Task: estimate the DFT-r2SCAN result for an Ag3Cu2(10-11) slab (R-3m, rhombohedral) (12.0 Å thick film).
Answer: specific surface energy 1.1 J/m2

Task: estimate the SOGGA result for a Ru2AlP(100) slab (Cmcm, orthorhombic) (6.1 Å thick film) (remark: doubtful: it includes the strain energy of another functional's geometry).
Answer: specific surface energy 2.4 J/m2

Task: estimate the OFR2 result for Ge substituting for Mo in MoN (P3m1) (1 in 18).
Answer: density of states within about 0.4 eV of the Fermi energy 0.520 states/eV per atom

Q: What does MS0 give for the (010) surface of Cd4ZnSeTe4 (Cm) (6.7 Å film) (remark: doubtful: it includes the strain energy of another functional's geometry)?
A: The specific surface energy is 0.3 J/m2.

Q: What does r²SCAN+rVV10 give for a neutral nickel vacancy (site 3 of 3) in Ni3Cu (I4/mmm, tetragonal) (32-atom supercell, Ni-rich conditions) (remark: doubtful: it includes the strain energy of another functional's geometry)?
A: The ΔE_f is 1.7 eV.

Task: estimate the DFT-r2SCAN result for platinum-site iron (site 2 of 4) in Pt9Sn2Sb (P4/mmm, tetragonal) (1-in-18 replacement) (remark: doubtful).
Answer: energy of substitution 0.6 eV

Q: What does v2-sregTM give for carbon-site selenium (site 1 of 7) in 21R-carborundum (14.3% Se substitution) (remark: doubtful)?
A: The total spin moment per cell is 0.159 μB and the maximum site-projected spin moment is 0.121 μB.

Task: estimate the DFT (LDA) result for a Zr4CrZn3(110) slab (P4/mmm, tetragonal) (6.9 Å thick film).
Answer: workfunction 3.6 eV